First-principles data

Formula; Symmetry; Case; Functional; Remark; Result
Co₂PdNiTe₆; R3; neutral vacancy on the Te sublattice (site 2 of 2), 30-atom cell, from the pure elements; SevenNet-l3i5 (machine-learned potential); -; formation energy 1.28 eV
Ta2IrGa3; P63/mmc; neutral Ga vacancy, 36-atom cell; N12; doubtful: the average over energy may be far from the value at the Fermi level itself, and can even change the other way; density of electronic states g(E) within roughly 0.4 eV on either side of the Fermi level 0.544 states/eV per atom